BaSrAg2AsSb (Imm2)
functional: r2SCAN meta-GGA
mean distance from Sr to its 12 nearest neighbours: 3.502 Å

LiBa2Sr2Bi3O12 (Fmmm)
functional: HSE06 hybrid DFT
mean distance from Sr to its 12 nearest neighbours: 2.955 Å